Simulation summary

calcite-type FeBO3 was studied in r2SCAN+U, where its magnetic moment equals 0.00 μB per atom.
tetragonal Mn2Al [No. 139] was studied in r2SCAN meta-GGA, where its magnetic moment equals 0.00 μB per atom.